At the MS1 level, a 2D form of HfSHBr (space group #160) (2-layer-thick film) shows a directionally averaged hole effective mass (harmonic mean) of 0.603 m_e.

At the LDA level, a FeUAs₂(100) slab (space group #129) (3.9-Å-thick slab) (remark: doubtful) shows an E_vac − E_F of 4.67 eV.

At the r²SCAN level, a Ni₂PdCoFe₄(100) slab (space group #107) (7.2-Å-thick slab) shows a N(E) within ~0.2 eV of E_F of 0.657 states/eV per atom, a spin polarisation in the vicinity of the Fermi level of -57.79 % and a max. atomic spin moment m_s of 3.277 Bohr magnetons.

According to SevenNet-0 (machine-learned potential), a neutral Zn vacancy (next to 1 Y, 6 Zn and 7 Zr) in YZr5Zn6 (space group Immm) (24-atom cell, from the pure elements) has a formation enthalpy of 1.52 eV.

At the r²SCAN level, Zn₅NiTi₂ (space group #139) shows an elastic stiffness constant C33 of 152.2 GPa, an elastic stiffness constant C44 of 103.4 GPa, a Poisson's ratio (Hill) of 0.326, a polycrystalline longitudinal sound velocity of 5.132 km/s, an aggregate shear-wave velocity V_S of 2.609 km/s and a Debye temperature from elastic constants of 362.5 K.

According to GGA-PBEsol, Y₄C₂Te (space group #166) has a cell volume per atom of 22.3 Å³/atom.

According to HSE, a Tl dopant on a Pb site in a sheet of ZnPbSeTe (substituted fraction x = 1/9) (remark: doubtful: it includes the strain energy of another functional's geometry) has a substitution energy of 0.78 eV.

According to MACE-MPA-0 (machine-learned potential), Ca3SeC3 (space group P-6m2) has an elastic stiffness constant C44 of 34.09 GPa, a Poisson's ratio (Hill) of 0.287, a polycrystalline longitudinal sound velocity of 5.951 km/s, an aggregate shear-wave velocity V_S of 3.250 km/s and a Debye temperature from elastic constants of 403.9 K.

At the r2SCAN+SOC level, a neutral In vacancy in LaInAl (space group P31m) (27-atom cell) shows a N(E) within ~0.4 eV of E_F of 0.594 states/eV per atom.

According to optB86b-vdW, Ni12Sn3Bi (space group P4/mmm) has a ΔE_f of -0.13 eV/atom.

At the HSE level, a NiSr₂Ge(112̄0) slab (space group #160) (6.3-Å-thick slab) shows an E_vac − E_F of 2.74 eV.

According to r²SCAN, ZnNiCoTi (space group #119) has a N(E) within ~0.4 eV of E_F of 0.537 states/eV per atom.

At the r2SCAN+rVV10 level, a Lu dopant on a Zr site in magnesium hexafluorozirconate (space group #225) (substituted fraction x = 1/4) shows a substitution energy of 4.24 eV.

At the r²SCAN level, a neutral vacancy on the Sc sublattice in yttrium scandate (space group #148) (pure-element reservoirs, 40-atom supercell) shows a formation enthalpy of 14.27 eV.

At the r²SCAN level, an Ag dopant on a Zn site (site 3 of 3) in Zn₃Cd₃S₄Te₂ (space group #156) (substituted fraction x = 1/12) (remark: doubtful: the moment doesn't fit the electron count, so bands are partly filled on this k-mesh) shows a net spin magnetic moment per cell of 0.556 Bohr magnetons and a max. atomic spin moment m_s of 0.094 Bohr magnetons.

According to GGA-PBEsol, Na₂RbCs₃As₂ (space group #156) has a ΔE_f of -0.34 eV/atom.

According to SCAN, ordered MgSe₀.₅Te₀.₅ (space group #166) (remark: doubtful: it includes the strain energy of another functional's geometry) has a ΔE_f of -1.14 eV/atom.

According to HSE, MgPt2Ni (space group I4/mmm) has a calculated VBM–CBM gap of 0.00 eV.

At the TM level, Mo substituting for V in L10 VIr (space group P4/mmm) (1 in 16) (remark: doubtful: it includes the strain energy of another functional's geometry) shows a substitution energy of 0.48 eV.

At the GGA-PBEsol level, ZnMgSrF₆ (space group #149) shows a compression modulus of 73 GPa.

At the HSE level, a Sn₃CuAu(100) slab (space group #2) (7.7-Å-thick slab) (remark: doubtful) shows a N(E) within ~0.2 eV of E_F of 0.294 states/eV per atom.

At the r2SCAN+SOC level, yttrium monocarbide (space group #12) shows a calculated VBM–CBM gap of 0.00 eV.

At the r²SCAN level, an In dopant on a Sn site in PtSn₂ZrS₈ (space group #12) (substituted fraction x = 1/4) shows a cell length a of 12.50 angstrom, a b lattice parameter of 7.456 angstrom, a lattice parameter c of 7.055 angstrom, a ⟨d_NN⟩ (dopant site, 6-fold coordination) of 2.622 angstrom and a lattice volume change on a per-atom basis of 0.286 %.

At the HSE level, a MoFr₂OCl₅(100) slab (space group #107) (14.5-Å-thick slab) shows an ionisation energy of 6.70 eV.

At the GGA-PBEsol level, the (10-11) surface of SrMn2F6 (space group P-31m) (14.0 Å film) shows an electron affinity of 2.64 eV.

At the GGA-PBEsol level, a neutral W antisite on the Se site (site 2 of 3) in Sn₃WS₅Se₃ (space group #8) (pure-element reservoirs, 24-atom supercell) shows a formation enthalpy of 3.64 eV.

According to GGA-PBEsol, SrYLuF8 (space group C2) has a cell volume per atom of 12.8 Å³/atom.

At the r²SCAN level, Al₂Ge₂O₇ (space group #15) shows a ΔE_f of -2.52 eV/atom.

According to MACE-MPA-0 (machine-learned potential), CaSrBa₄O₆ (space group #12) has a compression modulus of 70 GPa.

According to DD-r2SCANH, Se substituting for O (site 1 of 3) in Ba2Lu2O5 (space group Ima2) (1 in 20) has a calculated largest energy gap near the Fermi level of 4.866 eV and a calculated energy separation between the highest filled and lowest empty states of 4.866 eV.

At the r2SCAN+rVV10 level, ZrSn2Se6 (space group P-31c) (remark: doubtful: it includes the strain energy of another functional's geometry) shows a ΔE_f of -0.74 eV/atom.

At the r²SCAN level, a neutral Bi antisite on the Pt site in BiInPt₂Hf₂ (space group #122) (24-atom supercell) shows a calculated energy separation between the highest filled and lowest empty states of 0.000 eV.